Calculated properties

| Compound | Case | Functional | Remark | Result |
|---|---|---|---|---|
| In at the Σ9 symmetric tilt grain boundary with [1-10] tilt axis and (221) habit plane in fcc Cu | one solute atom per 0.77 nm² | DFT (r2SCAN) | only its sign was checked against measurements | Rice-Wang change in the work of separation per solute atom (negative if embrittling) (solute left where the cleavage finds it) -0.85 eV; change in the work of separation per area (solute left where the cleavage finds it) -0.18 J/m² |
| S substituting for Si at the metastable form of the coincidence interface of Si-terminated NiSi2(111) with O-terminated α-quartz SiO2(0001) | one solute atom per 0.88 nm², matched at 7:4 surface cells, rotated by 19.1°, SiO2 strained by 2.4% and 2.4% | DFT (PBEsol) | the same calculation in r2SCAN missed its lab check; an idealized interface, with no sites tried inside the SiO2; the partner has distorted; the clean interface may be only metastable; the two sides sheared, so it depends on the coverage; the fracture surfaces are metastable; the conductor would break within itself first; the bare oxygen-rich face may have a lower form | Rice-Wang change in the work of separation per solute atom (negative if embrittling) (solute on the NiSi2 fracture surface) -1.60 eV |
| O interstitial solute at the Sigma 3 (112) symmetric tilt grain boundary with [1-10] tilt axis in CsCl-type RuAl | one solute atom per 0.87 nm² | RPBE | not checked against measurements | Rice-Wang change in the work of separation per solute atom (negative if embrittling) (solute left where the cleavage finds it) -2.16 eV |
| Hf-doped Σ3 (112)[1-10] symmetric tilt grain boundary in bcc Mo | one solute atom per 0.73 nm² | RPBE | only its sign in r2SCAN was checked against measurements | Rice-Wang change in the work of separation per solute atom (negative if embrittling) (solute at its most stable site on either fracture surface) -0.50 eV |
| Σ3 (112)[1-10] symmetric tilt CSL boundary in CsCl-type RhAl with Al substituted by Cu | one solute atom per 0.87 nm² | RPBE | not checked against measurements | Rice-Wang change in the work of separation per solute atom (negative if embrittling) (solute at its most stable site on either fracture surface) 0.32 eV |
| F at the Ir/TiN coincidence phase boundary with (111) planes facing each other and Ti-terminated TiN | one solute atom per 1.02 nm², matched at 16:13 surface cells, rotated by 13.9°, TiN strained by 0.8% and 0.8% | DFT (r2SCAN) | this method missed its lab check; an idealized interface, with no sites tried inside the TiN; the conductor would break within itself first | Rice-Wang change in the work of separation per solute atom (negative if embrittling) (solute on the Ir fracture surface) -1.33 eV; change in the work of separation per area (solute on the Ir fracture surface) -0.21 J/m² |
| C substitution for Si at the (131) TB of C54 TiSi2 | one solute atom per 0.73 nm², with a the shortest axis and c the longest | RPBE | not checked against measurements | Rice-Wang change in the work of separation per solute atom (negative if embrittling) (solute left where the cleavage finds it) 0.13 eV |
| Al at the Σ3 (112)[1-10] symmetric tilt grain boundary in fcc Rh | one solute atom per 0.71 nm² | RPBE | only its sign in r2SCAN was checked against measurements | Rice-Wang change in the work of separation per solute atom (negative if embrittling) (solute at its most stable site on either fracture surface) -0.19 eV |